Calculated properties

* tetragonal Fe5NiRh2 (No. 139): r2SCAN meta-GGA electric field gradient Vzz at Ni 7.87 ×10²¹ V/m², quadrupole asymmetry parameter for nickel 0.00, absolute value of eQV_zz/h at the nickel nucleus 30.8 MHz, highest Ni NQR frequency 15.4 MHz, electric field gradient Vzz at Rh 1.28 ×10²¹ V/m², quadrupole asymmetry parameter for rhodium 0.00
* RbIF2 (R-3m): r2SCAN meta-GGA electric field gradient Vzz at Rb 6.81 ×10²¹ V/m², quadrupole asymmetry parameter for rubidium 0.00, absolute value of eQV_zz/h at the rubidium nucleus 22.0 MHz, highest Rb NQR frequency 11.0 MHz, electric field gradient Vzz at I 208 ×10²¹ V/m², quadrupole asymmetry parameter for iodine 0.00
* monoclinic SrSn3S4 (No. 6): HSE06 hybrid DFT calculated minimum direct band gap 1.15 eV, calculated energy gap including spin-orbit interaction 1.04 eV, calculated Eg^dir (with SOC) 1.10 eV
* monoclinic Na3Cr2VTe6 (No. 12): r2SCAN+rVV10 average volume per atom 25.9 Å³/atom